Computed values

* ordered W0.75Mo0.25S0.5Te1.5 (space group No. 25), neutral sulfur antisite on the molybdenum site, 48 atoms per supercell, pure elements as reference: optPBE-vdW (remark: doubtful: it includes the strain energy of another functional's geometry) energy of formation 3.97 eV
* RaAlO6I (space group No. 149), neutral interstitial iodine, 27 atoms per supercell, pure elements as reference: PBEsol (remark: doubtful: the cell's symmetry or starting geometry may have kept it from a lower structure) energy of formation 3.54 eV
* La2Pt3NiIn2 (space group No. 156), neutral indium vacancy (next to 6 Pt), 32 atoms per supercell, pure elements as reference: r2SCAN energy of formation 1.99 eV
* ScCo4Al8 (space group No. 139), neutral aluminum antisite on the cobalt site, 26 atoms per supercell, pure elements as reference: HSE06 (remark: doubtful: it includes the strain energy of another functional's geometry) energy of formation 0.15 eV
* SrYPt2P2 (space group P-3m1), neutral Y vacancy, 24-atom cell, from the pure elements: MACE-MPA-0 (machine-learned potential) energy of formation 4.60 eV
* ordered Hf0.75Zr0.25Sb0.5As0.5 (space group No. 156), neutral antimony antisite on the arsenic site (next to 6 Hf), 32 atoms per supercell, pure elements as reference: PET-OMat-S (machine-learned potential) energy of formation 1.56 eV
* Sc3URe8 (space group No. 156), neutral rhenium antisite on the scandium site (next to 12 Re, 1 Sc and 3 U), 36 atoms per supercell, pure elements as reference: PBEsol energy of formation 2.14 eV
* Ba2Bi (space group I4/mmm), neutral Bi vacancy, 30-atom cell, Bi-rich: HSE06 (remark: doubtful: it includes the strain energy of another functional's geometry) energy of formation 3.61 eV
* Ta2Nb (space group No. 139), neutral interstitial oxygen, in the niobium-rich limit, using a cell of 27 atoms: PBEsol energy of formation -3.85 eV
* H2CuSeO5 (space group P-1), neutral O vacancy (site 5 of 5), 36-atom cell, from the pure elements: SevenNet-0 (machine-learned potential) energy of formation 0.65 eV
* Hf8C3N3S2 (space group No. 164), neutral carbon vacancy (site 2 of 2), 48 atoms per supercell, pure elements as reference: PET-OMAD-S (machine-learned potential) energy of formation 2.15 eV
* Ge2Si (space group P-3m1), neutral Ge vacancy (next to 3 Ge and 1 Si), 24-atom cell, Ge-rich: WC (remark: doubtful: it includes the strain energy of another functional's geometry) energy of formation 2.34 eV